| Crystal | System | Method | Remark | in-plane normal stress of the equally strained bulk along the 5.01 Å lattice vector (positive in tension) [GPa] | yy component of the bulk stress tensor at equal strain (x along the 5.01 Å cell vector, z along the film normal, positive for tension) [GPa] | Absolute off-diagonal in-plane stress σxy of the equally strained bulk crystal (x ∥ 5.01 Å lattice vector) [GPa] | Tensile (+) or compressive (−) surface stress along the cell's 5.01 Å axis [N/m] | Surface stress τ transverse to the 5.01 Å unit-cell edge (τ > 0 tensile) [N/m] | Absolute off-diagonal component of the surface stress tensor, with one axis along the 5.01 Å cell edge [N/m] |
|---|---|---|---|---|---|---|---|---|---|
| a free-standing (010) film of 6 cation layers cut from polar orthorhombic (Pca21) ZrO2 | polar axis c, at -1.5% biaxial strain, bare | r2SCAN+rVV10 | not checked against measurements | -6.04 | -6.16 | 0.01 | -1.38 | 1.67 | 0.00 |